DFT results

Q: What does r2SCAN give for a Ga atom (bonded to 4 O; 3.90 Å from the defect) at an O vacancy holding one H (charge -1; as H on metal; the missing O was bonded to 1 Ga and 2 Zn; nearest metals Zn at 1.3 Å, Zn at 2.0 Å, Ga at 2.7 Å, Ga at 3.2 Å and Ga at 3.4 Å) in amorphous Ga-Zn oxide (Ga:Zn = 1:2) (remark: such values missed their lab check; a learned potential made the glass; metals trap two of the electrons, and in HSE06 such forms are almost never as stable as charge +1)?
A: The quadrupole coupling C_Q of ⁷¹Ga is 10.2 MHz and the field-gradient asymmetry η is 0.87.

Task: estimate the r2SCAN result for a Ga atom (bonded to 4 O; 3.38 Å from the defect) at an O vacancy holding one H (charge -1; as H on metal; the missing O was bonded to 3 Ga; nearest metals Ga at 1.6 Å, Ga at 1.7 Å, Ga at 2.1 Å, Ga at 3.4 Å and Ga at 3.5 Å) in amorphous In-Ga-Zn oxide (In:Ga:Zn = 1:4:1) (remark: such values missed their lab check; a learned potential made the glass; metals trap two of the electrons, and in HSE06 such forms are almost never as stable as charge +1).
Answer: quadrupole coupling C_Q of ⁷¹Ga -16.2 MHz and field-gradient asymmetry η 0.48

Task: estimate the r2SCAN result for H interstitial in amorphous In-Sn-Zn-O (In:Sn:Zn = 1:1:1) (150-atom model no. 1) (remark: a learned potential made the glass; not checked against measurements; the RPA puts such levels lower in energy; the trap may ionise in a larger cell).
Answer: transition level below conduction band (+1/-1, between each charge's most stable site) -1.21 eV

Q: What does RPBE//rev-vdW-DF2 give for the reaction Al(C2H5)2(acac)* → Al(C2H5)(acac)* + C2H5* on Al-terminated NiAl(100) (acac: acetylacetonate)?
A: The activation barrier from the adsorbed reactant is 0.43 eV and the energy of the transition state relative to the gas-phase reactant is -0.69 eV.

Q: What does rev-vdW-DF2 on r2SCAN+rVV10 geometries give for the reaction Si-O + H2S → Si-SH + H-O of one molecule with one Si-O bond in phosphosilicate glass (PSG) with P:Si = 1:8 (Si₃₂P₄O₇₄ model) (one typical bond, r = 1.62 Å, θ(Si–O–Si) = 141°, nearest neighbors of attacked Si: 4 O, of leaving O: 2 Si) (remark: barely checked against measurements; the glass is a bond-switching model; other bonds change too; probably about 0.2 eV too low, to judge by coupled cluster on molecules)?
A: The transition-state energy (relative to the free gas and the empty glass) is 2.18 eV and the activation barrier (from the molecule's lowest state beside the bond) is 1.58 eV.

Task: estimate the optB88-vdW on rev-vdW-DF2 geometries result for an ordered monolayer of the alkyne C10H18 (R-C≡CH → RCC* + ½ H2, R = octyl) on bare (110) surface of RuAl (areal density 3.99 nm⁻², 1-molecule supercell) (remark: not checked against measurements; r2SCAN+rVV10's magnetism here may be an artefact; noisy by about 0.05 eV).
Answer: work function of the uncoated surface 4.92 eV

Q: What does LAK ΔSCF on r2SCAN geometries give for an O atom (bonded to 1 Al at 1.76 Å and 2 Mo at 2.06 to 2.10 Å; 3.6 Å from the defect's centre; 1.9 Å into the amorphous Al2O3 from the electrode's outer plane) at interstitial C (in the electrode's outer plane) in a stack of Mo(110)/a-Al₂O₃/Mo(110) stack with 6.2 extra O atoms per nm² (remark: atoms' shifts narrowly missed their lab check; one small model of the interface; the stack has a lower, rebuilt form; includes a wider rearrangement of the stack; the oxide's binding energies are probably too high)?
A: The core-level O 1s binding energy (from the Fermi level, calibrated to one measured line) is 530.10 eV.

Task: estimate the r2SCAN result for a Ga atom (bonded to 4 O; 3.25 Å from the defect) at an O vacancy holding one H (charge -1; as H on metal; the missing O was bonded to 1 In and 2 Ga; nearest metals Ga at 1.7 Å, In at 1.8 Å, Ga at 2.2 Å, Ga at 3.2 Å and Ga at 3.3 Å) in amorphous In-Ga oxide (In:Ga = 1:5) (remark: such values missed their lab check; a learned potential made the glass; metals trap two of the electrons, and in HSE06 such forms are almost never as stable as charge +1).
Answer: quadrupole coupling C_Q of ⁷¹Ga 11.8 MHz and field-gradient asymmetry η 0.45

Q: What does HSE06 give for the Se-Ni pair (Se(Si)–Niᵢ) in Si (charge +1, spin 1/2, about Cs symmetry, nucleus: Si with 4 Si at 2.35 to 2.36 Å, 5.8 Å from the atom with the most spin, mean of 2 alike) (remark: probably depends on the cell's size; the isotropic part lacks core polarization)?
A: The principal ²⁹Si hyperfine value (smallest in size) is -15.5 MHz, the principal ²⁹Si hyperfine value (middle in size) is -15.6 MHz and the principal ²⁹Si hyperfine value (largest in size) is -17.0 MHz.

Task: estimate the LDA result for TiO₂ (anatase, 16 f.u.) with Ti partially replaced by 1 Ga and 1 V (most stable arrangement identified, P1 cell fully relaxed at 0 GPa, ideal anatase axis convention with a ≤ b) (remark: not checked against measurements).
Answer: lattice constant a 3.728 Å, lattice constant b 3.741 Å, lattice constant c 9.472 Å, volume per formula unit 33.02 Å³ and largest deviation of a cell angle from 90° 0.3 degrees

Q: What does PBEsol ΔSCF on r2SCAN+rVV10 geometries give for an N atom (in C4H12N2Si; bonded to 2 C and Si, and to Ga of the surface) of reacted SiH(NMe2)3 (split into C4H12N2Si (on Ga and O), H (on Ga) and C2H6N (on Ga)) on bare β-Ga₂O₃ (010) surface (θ = 0.73 nm⁻²) (remark: its lab check passed, but had no case like this; the surface is metastable, as it has a lower form; other products may be lower)?
A: The core-level N 1s binding energy (from the vacuum level of the adsorbate-free surface, calibrated to one measured line) is 405.73 eV.

Task: estimate the LAK on r2SCAN geometries result for a Ga atom (bonded to 4 O; 2.64 Å from the defect) at interstitial H (charge -1; as a hydroxyl; nearest metals Zn at 2.4 Å, Zn at 2.4 Å, Zn at 2.4 Å, Ga at 2.6 Å and In at 2.7 Å) in amorphous oxide with a metal composition of In:Ga:Zn = 1:3:2 (remark: such values missed their lab check; a learned potential made the glass; metals trap two of the electrons, and in HSE06 such forms are almost never as stable as charge +1; includes a lasting rearrangement of the glass).
Answer: quadrupole coupling C_Q of ⁷¹Ga 12.0 MHz

Task: estimate the r2SCAN result for a V_O–H complex near the Si(001)/SiO₂ interface (at a depth of 0.3 Å in the Si from interface 1) (remark: one site in one model; one charge is only metastable; its depth differs with its charge; the same calculation in HSE06 missed its lab check).
Answer: transition level above valence band of Si (0/-1) 0.80 eV

Q: What does HISS give for O interstitial near the m-HfO₂(001)/a-SiO₂ interface (0.3 Å into the monoclinic HfO2 from interface 2, bonded to 2 O at charge +2, bonded to 2 Hf + 1 Si at charge -2) (remark: one site in one model; the same calculation in HSE06 missed its lab check)?
A: The transition level above valence band of monoclinic HfO2 (0/-2) is 3.11 eV.

Q: What does HSE06 ΔSCF on r2SCAN+rVV10 geometries give for a surface O atom (bonded to 3 Zr, and to Mg of the adsorbate; 0.8 Å below the adsorbate-free surface's top heavy atom) beside intact adsorbed MgCp2 on hydroxylated monoclinic ZrO2(-111), with 4.5 bridging OH per nm² (coverage 0.75 per nm²) (remark: its lab check passed, but had no case like this; partly dissociated, with a bond stretched by over 18%; a bond of the surface opens)?
A: The core-level O 1s binding energy (from the vacuum level of the adsorbate-free surface, calibrated to one measured line) is 534.41 eV and the core-level O 1s binding-energy shift (relative to the substrate's own line) is -0.23 eV.

Q: What does PBEsol + Landauer transport give for tin at a coherent Σ3 (111)[1-10] twin boundary in face-centered cubic rhodium (on Rh sites, solute coverage 1.33 atoms/nm²) (remark: the same calculation in r2SCAN missed its lab check on pure metals' clean boundaries; the solute hardly binds there; the solute's site lies off the boundary plane; may not be converged)?
A: The specific resistance added to the clean boundary's is 0.0806 fΩ m², the specific resistance is 0.159 fΩ m², the mean electron reflection probability is 25.9 % and the Landauer conductance per area is 1.631 ×10¹⁵ S/m².

Q: What does r2SCAN+rVV10 give for an F atom (bonded to In of the surface) of reacted NF3 (split into N (on In and P), 2 × F (on P) and F (on In)) on clean (110) surface of InP (θ = 0.68 nm⁻²) (remark: other products may be lower)?
A: The bond length F-In (to the surface) is 1.99 Å and the height above the adsorbate-free surface's top heavy atom is 1.1 Å.

Task: estimate the transition-state theory on rev-vdW-DF2//r2SCAN+rVV10 result for the etch step (*O)2Si(OH)2 + H2O(g) → (*O)Si(OH)3 + *OH (H2O breaking the Si-O back bond, with a neighbouring group of the surface as the proton's relay; once the site has reacted with 1 H2O) on a-Si₂N₂O with coverages of 1.7 nm⁻² for NH₂, 3.4 nm⁻² for OH and 3.4 nm⁻² for NH (reacting Si initially has O nearest neighbors at 1.60, 1.63, 1.63 and 1.63 Å and loses its bond to the one at 1.63 Å, 1.18 nm² cell) (remark: r2SCAN+rVV10 missed its lab check on barriers; its edge-sharing tetrahedra may be unusually reactive; one patch of a glass that a learned potential made; one site of one small amorphous model; the surface is metastable, as it has a lower form).
Answer: log10 of the rate of crossing the barrier in s⁻¹ (from the gas at 1 Torr, per free site, 250 °C) -0.7, log10 of the rate of crossing the barrier in s⁻¹ (from the gas at 1 Torr, per free site, 600 °C) 0.4, log10 of the rate constant of crossing the barrier in s⁻¹ (from the adsorbed state, 25 °C) -3.3, log10 of the rate constant of crossing the barrier in s⁻¹ (from the adsorbed state, 250 °C) 3.6 and log10 of the rate constant of crossing the barrier in s⁻¹ (from the adsorbed state, 600 °C) 7.3

Q: What does harmonic transition-state theory on optB88-vdW//rev-vdW-DF2 give for the surface reaction Al(CH₃)₂Cl* + Ti(CH₃)Cl₃* ⟶ Al(CH₃)₂Cl₂* + Ti(CH₃)Cl₂* on the Al-terminated Al₃Ti(110) slab (remark: the same calculation in rev-vdW-DF2 missed its lab check on barriers; further bonds break past the saddle)?
A: The log10 of the backward rate constant in s⁻¹ (300 °C, per site at unit coverages) is 6.8.

Task: estimate the r2SCAN on r2SCAN+rVV10 geometries result for MoSe₂ (2H polytype, P63/mmc) containing 6.7×10²⁰ Si atoms per cm³ on 2.08% of its Se lattice sites (layered bulk, neutral dopants in a periodic supercell, undoped r2SCAN+rVV10 lattice parameters, without SOC) (remark: not checked against measurements).
Answer: shift of the valence band edge on doping (aligned at the host's cores) -0.053 eV, spectral weight kept by the valence band edge 89 %, share of the valence band edge on Si 1.1 %, shift of the conduction band edge on doping (aligned at the host's cores) 0.016 eV, spectral weight kept by the conduction band edge 95 % and share of the conduction band edge on Si 0.1 %

Task: estimate the HSE06-D3//r2SCAN+rVV10 result for MeOH adsorbed on bare 4H-SiC(11-20) (coverage 0.93 per nm², reacted: split into CH3O (on Si) and H (on C), 1 O-H bond opened) (remark: the same calculation in r2SCAN+rVV10 missed its lab check; other products may be lower).
Answer: reactive adsorption energy from the gas (negative if exothermic) -3.39 eV

Q: What does LAK on r2SCAN geometries give for a Zn atom (bonded to 4 O at 1.91 to 2.07 Å) in amorphous oxide with a metal composition of In:Ga:Zn = 2:1:3 (non-defective cell, melt-quench realization 3) (remark: such values missed their lab check; a learned potential made the glass; the sign means little, as η is near 1)?
A: The quadrupole coupling C_Q of ⁶⁷Zn is 19.0 MHz.

Q: What does RPBE//rev-vdW-DF2 give for the CHC* → C2* + H* step on the (101) face of Al/Cu-terminated θ-CuAl₂ (remark: the surface itself rearranges)?
A: The activation barrier from the adsorbed reactant is 1.53 eV.

Q: What does r2SCAN+rVV10 give for an N atom (in C6H18N3Zr; bonded to 2 C and Zr; one of 3 alike) of reacted Zr(NMe2)4 (split into C6H18FN3Zr (with F from the slab, with no bond to the surface) and C2H6N (on Si)) on β-Si₃N₄ (0001) surface holding 6.0 F atoms and 6.0 NH species per nm² (θ = 0.67 nm⁻²) (remark: other products may be lower)?
A: The shortest bond length N-C is 1.44 Å, the longest bond length N-C is 1.45 Å, the bond length N-Zr is 2.03 Å and the height above the adsorbate-free surface's top heavy atom is 3.2 Å.

Q: What does r2SCAN on HSE06 geometries give for the C-Sr pair (CO–SrHf) in monoclinic HfO₂ (charge -1, spin 1/2, on the O site with 3 Hf at a mean 2.08 Å, about C1 symmetry, nucleus: O with 3 Hf at 2.04 to 2.15 Å, 2.71 Å from the atom with the most spin) (remark: in a test radical the isotropic part was over 25% off the all-electron value)?
A: The isotropic ¹⁷O hyperfine coupling a is -12.8 MHz and the axial ¹⁷O hyperfine coupling b (A∥ = a + 2b) is -4.67 MHz.

Q: What does LC-ωPBE-D3(BJ)/SMD//B3LYP-D4 give for the aqueous cleavage of the Ge-O bond of Ge(OH)3-OSiH3 (a cluster model of SiGe's oxide) by oxalic acid (with 3 extra explicit water molecules and 1 M etchant, via an associative route) (remark: this method missed its lab check)?
A: The Gibbs energy barrier at 25 °C (largest rise from the reactants or any minimum reached first) is 54.8 kJ/mol and the log10 of the Eyring rate per bond in s⁻¹ (25 °C, 1 mol/L of etchant) is 3.2.

Q: What does HSE06 give for an As vacancy near the interface of pseudomorphic In0.5Al0.5As on In0.5Ga0.5As(001) (5.1 Å into the In0.5Al0.5As from interface 1, at a site bonded to 2 Al + 2 In) (remark: one site in one model)?
A: The net spin moment (charge state -2) is 1 μB, the shortest distance across the vacancy, Al-In (charge state -2) is 2.73 Å and the largest Hirshfeld spin of one atom, on Al (charge state -2) is 0.19 μB.

Q: What does r2SCAN+rVV10 give for the reaction Sn-O + H2O → Sn-OH + H-O of one molecule with one Sn-O bond in ZnSnO₃ in non-crystalline form (a 2.29-Å bond chosen so that the product is low in energy, with 6 O on the attacked Sn and 2 Zn plus 2 Sn on the leaving O at 97°, 102° and 133° to the bond) (remark: a learned potential made the glass; other bonds change too; the attacked bond doesn't fully break)?
A: The zero-point correction to the transition-state energy (relative to the free gas and the empty glass) is 0.00 eV and the zero-point correction to the reaction energy (from the free gas and the empty glass) is 0.08 eV.

Q: What does HSE06 ΔSCF give for an O atom (bonded to 2 Hf at 1.95 to 2.01 Å with an angle of 166°; 3.6 Å from the defect's centre; 2.5 Å into the amorphous HfO2 from the interface) at a Ge dangling bond (backed by two Ge and one O) with added Cl (charge 0; 0.1 Å into the amorphous HfO2 from the interface) in a stack of HfO2 on Ge(001) (remark: atoms' shifts narrowly missed their lab check; one small model of the interface)?
A: The core-level O 1s binding-energy shift (relative to the mean line inside the amorphous HfO2 without the defect) is -1.16 eV.

Task: estimate the rev-vdW-DF2 result for the reaction Ti(CH3)2Cp2* → Ti(CH3)2(Cp)* + (Cp)* on Si-terminated C54-TiSi2(111) precovered with 13.2 H per nm² (1.82 nm² cell) (remark: this method missed its lab check on clean surfaces' barriers; the surface itself rearranges; the layer rearranges into a lower form than its reference; the layer has a lower arrangement that the search missed; counts from the reactant's rearranged layer; the top may be too high, as its layer is in a higher form than the reactant's; the search may have missed a lower arrangement of the layer; may include a further rebuilding of the surface; a lower path may have been missed).
Answer: activation barrier from the adsorbed reactant 1.87 eV

Task: estimate the rev-vdW-DF2 result for the band of the Si-O stretch of OH bonded to Si (mixed with the bend of OH bonded to Ge; motion of the slab's own bonds; 4 modes per cell) at the reacting site before the step Ge-O-H* + Hf(NMe2)4 → Ge-O-Hf(NMe2)3* + HNMe2 (earlier: GeCl4 binds at O-H and loses Cl as HCl, then H2O replaces the grafted group's Cl with OH, releasing HCl (three times)) on α-cristobalite SiO2(101) with 4.9 single silanols per nm² (1.6 nm² cell).
Answer: mean length of the stretching bonds 1.641 Å

Task: estimate the HSE06-D3(BJ)//r2SCAN+rVV10 with a ωB97M-V cluster correction result for the reaction AlCl3(g) → AlCl2* + Cl* (dissociative adsorption) at two bonded surface atoms (bare Ge and bare Ge) on H-terminated Ge(110) except at the reaction site (1.36 nm² surface cell) (remark: r2SCAN+rVV10 missed its lab check on barriers).
Answer: activation barrier (from the adsorbed state) 0.22 eV, transition-state energy (relative to the separated reactants) -1.50 eV and reverse barrier 0.00 eV